According to transition-state theory on rev-vdW-DF2//r2SCAN+rVV10, the reaction SiH3* → SiH2* + H* (decomposition of an adsorbed fragment; the group's H moves to a surface Si atom that is three or more bonds from its site, and its Si atom bonds to a surface Si atom that is two bonds from its site) at the two atoms of one dimer (Si-SiH3 and Si-H) on otherwise clean Si(001) surface in its 2×1 reconstruction under +1.5% in-plane strain (2.44 nm² surface cell) (remark: r2SCAN+rVV10 missed its lab check on barriers; a bare dimer is flat rather than buckled in some state; a lower path may exist; a spin crossing wasn't calculated; on this stretched face a flat dimer may be lower) has a log₁₀ of the first-order rate constant for barrier crossing at 400 °C, in s⁻¹ of 5.6, a log₁₀ of the first-order rate constant for barrier crossing at 600 °C, in s⁻¹ of 7.2, a log₁₀ of the first-order rate constant for barrier crossing at 800 °C, in s⁻¹ of 8.2 and a log₁₀ of the first-order rate constant for barrier crossing at 1000 °C, in s⁻¹ of 8.9. According to transition-state theory on ωB97M-V//r2SCAN+rVV10, the reaction O-TaCl4* + GeH4 → O-TaHCl3* + GeH3Cl (ligand swap with a co-reactant; following O-H* + TaCl5 → O-TaCl4* + HCl; the grafted Ta is bonded to one O and one OH of the surface) on OH-terminated α-cristobalite SiO₂(101), 4.9 single SiOH/nm² (1.63 nm² surface cell) (remark: not checked against measurements; the products lie above the transition state) has a log k (base 10, s⁻¹) referenced to the adsorbed state, T = 300 °C of 2.2 and a log k (base 10, s⁻¹) referenced to the adsorbed state, T = 400 °C of 3.6.